SevenNet-l3i5 (machine-learned potential) run on tetragonal ScZrGa (No. 129) (remark: doubtful: it relaxed to a cell whose proportions differ from the given one's by over 8%) finished: ΔEf = -0.4 eV per atom
r2SCAN run on orthorhombic Ti2NiB2 (No. 65) finished: ΔEf = -0.8 eV per atom
PBEsol run on cubic CaLaAgCu (No. 216) finished: ΔEf = -0.2 eV per atom
PBEsol run on orthorhombic Rh5Sb3 (No. 65) finished: ΔEf = -0.2 eV per atom
RPA@r²SCAN run on tetragonal SrCaMo2O8 (No. 82) finished: ΔEf = -2.6 eV per atom
PET-MAD-S 1.6+D3(BJ) (machine-learned potential) run on rhombohedral Ba2AgN (No. 160) finished: ΔEf = -0.5 eV per atom
HSE06 run on tetragonal CaMgCu (No. 129) (remark: doubtful: it includes the strain energy of another functional's geometry) finished: ΔEf = -0.1 eV per atom
LDA run on Cd4SnTe5 (Imm2) (remark: doubtful: it includes the strain energy of another functional's geometry) finished: ΔEf = -0.2 eV per atom
r2SCAN run on orthorhombic Pt5Cu (No. 65) finished: ΔEf = -0.1 eV per atom
PET-MAD-S 1.6 (machine-learned potential) run on tetragonal HfTaCu (No. 129) finished: ΔEf = -0.1 eV per atom
MS-B86bl run on MgLa2InN (P4/mmm) finished: ΔEf = -0.7 eV per atom
r2SCAN run on orthorhombic SnPbSi2O8 (No. 35) finished: ΔEf = -2.0 eV per atom
PBEsol run on tetragonal CaCuPtSi2 (No. 119) finished: ΔEf = -0.7 eV per atom
SevenNet-l3i5 (machine-learned potential) run on hexagonal Sc2CAs (No. 194) finished: ΔEf = -0.9 eV per atom
r2SCAN run on tetragonal Ga4GeSb2Se (No. 121) finished: ΔEf = -0.3 eV per atom
vdW-DF3-opt1 run on tetragonal NbRh2Cu (No. 123) finished: ΔEf = -0.4 eV per atom